HSEsol predicts that the (010) surface of CdGe2O5 (space group P-1) (9.9 Å film) (remark: doubtful: it includes the strain energy of another functional's geometry) has a surface energy of 1.31 J/m2.
DFT (r2SCAN) gives Sc4Ru3In (space group P4/mmm) a lattice constant a of 4.580 Å and a lattice constant c of 6.731 Å.
rev-vdW-DF2 predicts that an Al atom occupying a Ti lattice site in Hf1 S2 Se2 Ti1 (space group P2/m) (sublattice concentration 1/4) has a density of states within about 0.4 eV of the Fermi level of 0.221 states/eV per atom.
DFT (r2SCAN) predicts that a Cu atom occupying an Al lattice site in zinc-blende AlSb (sublattice concentration 1/27) has a lattice constant a of 6.166 Å, a mean distance from the doped site to its 4 nearest neighbours of 2.567 Å and a change in volume per atom of -0.568 %.
PET-OMAD-S (machine-learned potential) predicts that the (101) surface of Nb5Ir4Pd (space group P4/mmm) (8.4 Å film) has a surface energy of 2.71 J/m2.
DFT (r2SCAN) predicts that a Fe atom occupying an Al lattice site in Al2 Cu1 Ni1 (space group Fm3̄m) (sublattice concentration 1/16) has a substitution energy of 1.00 eV.
DFT (PBEsol) gives a B atom occupying a C lattice site (site 2 of 4) in C2 Si3 Sn1 (space group P3m1) (sublattice concentration 1/12) a density of states within about 0.4 eV of the Fermi level of 0.078 states/eV per atom.
hybrid DFT (HSE06) gives the (101̄0) Ag2 Ba1 Ga4 Pd1 surface (space group R3̄m) (3.8 Å thick layer) a calculated band gap of 0.00 eV.
SevenNet-l3i5 (machine-learned potential) gives the (110) Al1 Pd2 Sb1 Zr2 surface (space group I4̄2d) (11.0 Å thick layer) a surface energy of 1.31 J/m2.
DFT (PBEsol) gives Pb4S3Te (space group Fmmm) a volume of 27.6 Å³/atom.
r2SCAN+SOC predicts that Re substituting for Li (3-fold site) in Li2O (space group Pnma) (12.5% Re) (remark: doubtful: the moment doesn't fit the electron count, so bands are partly filled on this k-mesh) has a net spin moment of the cell of 0.761 μB, a largest spin moment on one atom of 0.663 μB and a largest orbital moment on one atom, in size of 0.103 μB.
hybrid DFT (HSE06) gives Co3 Cu6 Ti1 Zr2 (space group Fmmm) a density of states within about 0.4 eV of the Fermi level of 0.256 states/eV per atom and an energy of mixing from ZrCoCu2 and TiCoCu2 in the I4/mmm structure of 7.703 meV/atom.